{"formula": "YRh₂Si₂(105) surface", "sg": "I4/mmm", "xc": "r2SCAN", "surface energy [J/m^2]": 1.8}
{"formula": "Zr₂MnFe₃(0001) surface", "sg": "R3̄m", "xc": "r2SCAN", "surface energy [J/m^2]": 2.3}